Computed values

When Ti8CuSb2 [#12] is calculated with r2SCAN meta-GGA, the plasma energy ħω_p is 1.64 eV, the v_F,rms is 1.56 ×10⁵ m/s, the interconnect figure of merit ρλ is 30.7 ×10⁻¹⁶ Ω m², the ω_p,min is 1.35 eV, the ħω_p (max) is 1.78 eV and the resistivity–mean free path product along the best axis is 26.1 ×10⁻¹⁶ Ω m².
When LaSc4 [#87] is calculated with r2SCAN meta-GGA, the plasma energy ħω_p is 2.51 eV, the v_F,rms is 2.09 ×10⁵ m/s, the interconnect figure of merit ρλ is 17.3 ×10⁻¹⁶ Ω m², the ω_p,min is 2.35 eV, the ħω_p (max) is 2.80 eV and the resistivity–mean free path product along the best axis is 13.8 ×10⁻¹⁶ Ω m².
We ran r2SCAN meta-GGA on Y3NiZn [#69] and found that its plasma energy ħω_p is 2.65 eV, its v_F,rms is 2.80 ×10⁵ m/s, its interconnect figure of merit ρλ is 21.3 ×10⁻¹⁶ Ω m², its ω_p,min is 2.06 eV, its ħω_p (max) is 3.53 eV and its resistivity–mean free path product along the best axis is 12.8 ×10⁻¹⁶ Ω m².
We ran r2SCAN meta-GGA on Cr3Te2S2 [#12] and found that its plasma energy ħω_p is 1.67 eV, its v_F,rms is 2.66 ×10⁵ m/s, its interconnect figure of merit ρλ is 51.9 ×10⁻¹⁶ Ω m², its ω_p,min is 1.25 eV, its ħω_p (max) is 1.92 eV and its resistivity–mean free path product along the best axis is 40.4 ×10⁻¹⁶ Ω m².
We ran r2SCAN meta-GGA on Rb3Sr(BO3)2 [P-3m1] and found that its plasma energy ħω_p is 0.83 eV, its v_F,rms is 0.97 ×10⁵ m/s, its interconnect figure of merit ρλ is 73.1 ×10⁻¹⁶ Ω m², its ω_p,min is 0.16 eV, its ħω_p (max) is 1.01 eV and its resistivity–mean free path product along the best axis is 49.7 ×10⁻¹⁶ Ω m².
We ran r²SCAN+rVV10 on Sr2PdBi2 [#12] and found that its plasma energy ħω_p is 2.61 eV, its v_F,rms is 3.65 ×10⁵ m/s, its interconnect figure of merit ρλ is 30.6 ×10⁻¹⁶ Ω m², its ω_p,min is 1.99 eV, its ħω_p (max) is 2.88 eV and its resistivity–mean free path product along the best axis is 25.4 ×10⁻¹⁶ Ω m².
We ran r2SCAN meta-GGA on CeCoSi2 [Cmcm] and found that its plasma energy ħω_p is 2.72 eV, its v_F,rms is 2.42 ×10⁵ m/s, its interconnect figure of merit ρλ is 17.7 ×10⁻¹⁶ Ω m², its ω_p,min is 1.41 eV, its ħω_p (max) is 3.36 eV and its resistivity–mean free path product along the best axis is 12.1 ×10⁻¹⁶ Ω m².
When LaYMo2Si2C [#8] is calculated with r2SCAN meta-GGA, the plasma energy ħω_p is 1.79 eV, the v_F,rms is 3.27 ×10⁵ m/s, the interconnect figure of merit ρλ is 58.6 ×10⁻¹⁶ Ω m², the ω_p,min is 1.41 eV, the ħω_p (max) is 2.09 eV and the resistivity–mean free path product along the best axis is 43.4 ×10⁻¹⁶ Ω m².
When LiScGe [#189] is calculated with r2SCAN meta-GGA, the plasma energy ħω_p is 1.30 eV, the v_F,rms is 3.88 ×10⁵ m/s, the interconnect figure of merit ρλ is 116 ×10⁻¹⁶ Ω m², the ω_p,min is 1.07 eV, the ħω_p (max) is 1.68 eV and the resistivity–mean free path product along the best axis is 76.3 ×10⁻¹⁶ Ω m².
When InCrTe2 [#164] is calculated with r²SCAN+rVV10, the plasma energy ħω_p is 2.26 eV, the v_F,rms is 4.13 ×10⁵ m/s, the interconnect figure of merit ρλ is 43.9 ×10⁻¹⁶ Ω m², the ω_p,min is 2.00 eV, the ħω_p (max) is 2.38 eV and the resistivity–mean free path product along the best axis is 37.3 ×10⁻¹⁶ Ω m².
We ran r2SCAN meta-GGA on La3Zn2Si2 [#71] and found that its plasma energy ħω_p is 1.89 eV, its v_F,rms is 3.08 ×10⁵ m/s, its interconnect figure of merit ρλ is 46.2 ×10⁻¹⁶ Ω m², its ω_p,min is 0.82 eV, its ħω_p (max) is 2.89 eV and its resistivity–mean free path product along the best axis is 20.7 ×10⁻¹⁶ Ω m².
We ran r2SCAN meta-GGA on Nb2VAlB8 [P6/mmm] and found that its plasma energy ħω_p is 5.39 eV, its v_F,rms is 5.96 ×10⁵ m/s, its interconnect figure of merit ρλ is 10.5 ×10⁻¹⁶ Ω m², its ω_p,min is 4.90 eV, its ħω_p (max) is 5.62 eV and its resistivity–mean free path product along the best axis is 9.42 ×10⁻¹⁶ Ω m².
We ran r²SCAN+rVV10 on Nb2S [P4/nmm] and found that its plasma energy ħω_p is 3.66 eV, its v_F,rms is 3.80 ×10⁵ m/s, its interconnect figure of merit ρλ is 15.7 ×10⁻¹⁶ Ω m², its ω_p,min is 2.24 eV, its ħω_p (max) is 4.20 eV and its resistivity–mean free path product along the best axis is 12.0 ×10⁻¹⁶ Ω m².
When CuAu6 [#166] is calculated with r2SCAN meta-GGA, the plasma energy ħω_p is 8.55 eV, the v_F,rms is 13.1 ×10⁵ m/s, the interconnect figure of merit ρλ is 8.95 ×10⁻¹⁶ Ω m², the ω_p,min is 8.40 eV, the ħω_p (max) is 8.62 eV and the resistivity–mean free path product along the best axis is 8.84 ×10⁻¹⁶ Ω m².
When Zr5Ru4Rh [#123] is calculated with r2SCAN meta-GGA, the plasma energy ħω_p is 4.00 eV, the v_F,rms is 5.27 ×10⁵ m/s, the interconnect figure of merit ρλ is 17.6 ×10⁻¹⁶ Ω m², the ω_p,min is 3.71 eV, the ħω_p (max) is 4.13 eV and the resistivity–mean free path product along the best axis is 16.3 ×10⁻¹⁶ Ω m².
When InCrZrS3 [Cmcm] is calculated with r2SCAN meta-GGA, the plasma energy ħω_p is 1.23 eV, the v_F,rms is 2.19 ×10⁵ m/s, the interconnect figure of merit ρλ is 79.4 ×10⁻¹⁶ Ω m², the ω_p,min is 0.84 eV, the ħω_p (max) is 1.46 eV and the resistivity–mean free path product along the best axis is 59.1 ×10⁻¹⁶ Ω m².
When Ca2MgRh4P3 [#115] is calculated with r2SCAN meta-GGA, the plasma energy ħω_p is 3.46 eV, the v_F,rms is 4.72 ×10⁵ m/s, the interconnect figure of merit ρλ is 21.1 ×10⁻¹⁶ Ω m², the ω_p,min is 3.26 eV, the ħω_p (max) is 3.82 eV and the resistivity–mean free path product along the best axis is 18.1 ×10⁻¹⁶ Ω m².
When Ti5NbIr2 [P-4m2] is calculated with r2SCAN meta-GGA, the plasma energy ħω_p is 2.85 eV, the v_F,rms is 2.34 ×10⁵ m/s, the interconnect figure of merit ρλ is 15.7 ×10⁻¹⁶ Ω m², the ω_p,min is 2.48 eV, the ħω_p (max) is 3.02 eV and the resistivity–mean free path product along the best axis is 14.4 ×10⁻¹⁶ Ω m².
We ran r2SCAN meta-GGA on MgCo3Al2 [#123] and found that its plasma energy ħω_p is 4.16 eV, its v_F,rms is 4.98 ×10⁵ m/s, its interconnect figure of merit ρλ is 14.6 ×10⁻¹⁶ Ω m², its ω_p,min is 3.56 eV, its ħω_p (max) is 4.43 eV and its resistivity–mean free path product along the best axis is 12.8 ×10⁻¹⁶ Ω m².
We ran r2SCAN meta-GGA on Th3Si2 [#127] and found that its plasma energy ħω_p is 3.26 eV, its v_F,rms is 3.61 ×10⁵ m/s, its interconnect figure of merit ρλ is 18.2 ×10⁻¹⁶ Ω m², its ω_p,min is 2.68 eV, its ħω_p (max) is 3.52 eV and its resistivity–mean free path product along the best axis is 15.6 ×10⁻¹⁶ Ω m².
We ran r2SCAN meta-GGA on PdPt3 [#65] and found that its plasma energy ħω_p is 7.42 eV, its v_F,rms is 4.32 ×10⁵ m/s, its interconnect figure of merit ρλ is 4.52 ×10⁻¹⁶ Ω m², its ω_p,min is 7.18 eV, its ħω_p (max) is 7.74 eV and its resistivity–mean free path product along the best axis is 4.17 ×10⁻¹⁶ Ω m².
When Y2Pd8As [#123] is calculated with r2SCAN meta-GGA, the plasma energy ħω_p is 3.13 eV, the v_F,rms is 5.59 ×10⁵ m/s, the interconnect figure of merit ρλ is 32.8 ×10⁻¹⁶ Ω m², the ω_p,min is 1.65 eV, the ħω_p (max) is 3.65 eV and the resistivity–mean free path product along the best axis is 25.6 ×10⁻¹⁶ Ω m².
We ran r²SCAN+rVV10 on CaSb3 [#2] and found that its plasma energy ħω_p is 0.63 eV, its v_F,rms is 3.14 ×10⁵ m/s, its interconnect figure of merit ρλ is 447 ×10⁻¹⁶ Ω m², its ω_p,min is 0.38 eV, its ħω_p (max) is 0.86 eV and its resistivity–mean free path product along the best axis is 269 ×10⁻¹⁶ Ω m².
We ran r2SCAN meta-GGA on Cu2GaSe2S [Cc] and found that its plasma energy ħω_p is 2.66 eV, its v_F,rms is 3.43 ×10⁵ m/s, its interconnect figure of merit ρλ is 25.7 ×10⁻¹⁶ Ω m², its ω_p,min is 2.39 eV, its ħω_p (max) is 3.07 eV and its resistivity–mean free path product along the best axis is 19.2 ×10⁻¹⁶ Ω m².
When Ca3Co2Ge7 [Cmmm] is calculated with r2SCAN meta-GGA, the plasma energy ħω_p is 3.64 eV, the v_F,rms is 4.40 ×10⁵ m/s, the interconnect figure of merit ρλ is 17.3 ×10⁻¹⁶ Ω m², the ω_p,min is 2.07 eV, the ħω_p (max) is 4.22 eV and the resistivity–mean free path product along the best axis is 12.6 ×10⁻¹⁶ Ω m².
When Pd5In [#65] is calculated with r2SCAN meta-GGA, the plasma energy ħω_p is 5.14 eV, the v_F,rms is 4.62 ×10⁵ m/s, the interconnect figure of merit ρλ is 10.1 ×10⁻¹⁶ Ω m², the ω_p,min is 4.58 eV, the ħω_p (max) is 5.88 eV and the resistivity–mean free path product along the best axis is 7.52 ×10⁻¹⁶ Ω m².
We ran r2SCAN meta-GGA on MgCu2Al [#225] and found that its plasma energy ħω_p is 7.79 eV, its v_F,rms is 12.1 ×10⁵ m/s and its interconnect figure of merit ρλ is 10.1 ×10⁻¹⁶ Ω m².
We ran r²SCAN+rVV10 on Fr3P [#194] and found that its plasma energy ħω_p is 0.64 eV, its v_F,rms is 2.29 ×10⁵ m/s, its interconnect figure of merit ρλ is 419 ×10⁻¹⁶ Ω m², its ω_p,min is 0.63 eV, its ħω_p (max) is 0.64 eV and its resistivity–mean free path product along the best axis is 412 ×10⁻¹⁶ Ω m².
When Ni2Cu [I4/mmm] is calculated with r2SCAN meta-GGA, the plasma energy ħω_p is 4.81 eV, the v_F,rms is 4.00 ×10⁵ m/s, the interconnect figure of merit ρλ is 9.33 ×10⁻¹⁶ Ω m², the ω_p,min is 4.11 eV, the ħω_p (max) is 5.12 eV and the resistivity–mean free path product along the best axis is 8.06 ×10⁻¹⁶ Ω m².
We ran r2SCAN meta-GGA on NbFeSn2 [#107] and found that its plasma energy ħω_p is 2.17 eV, its v_F,rms is 2.47 ×10⁵ m/s, its interconnect figure of merit ρλ is 29.8 ×10⁻¹⁶ Ω m², its ω_p,min is 1.15 eV, its ħω_p (max) is 2.53 eV and its resistivity–mean free path product along the best axis is 23.1 ×10⁻¹⁶ Ω m².
We ran r2SCAN meta-GGA on La2MnRh4Ge3 [#115] and found that its plasma energy ħω_p is 2.20 eV, its v_F,rms is 2.42 ×10⁵ m/s, its interconnect figure of merit ρλ is 28.7 ×10⁻¹⁶ Ω m², its ω_p,min is 1.70 eV, its ħω_p (max) is 2.41 eV and its resistivity–mean free path product along the best axis is 25.3 ×10⁻¹⁶ Ω m².
We ran r²SCAN+rVV10 on KNaAsSe3 [#63] and found that its plasma energy ħω_p is 2.60 eV, its v_F,rms is 10.1 ×10⁵ m/s, its interconnect figure of merit ρλ is 73.3 ×10⁻¹⁶ Ω m², its ω_p,min is 0.09 eV, its ħω_p (max) is 4.50 eV and its resistivity–mean free path product along the best axis is 24.5 ×10⁻¹⁶ Ω m².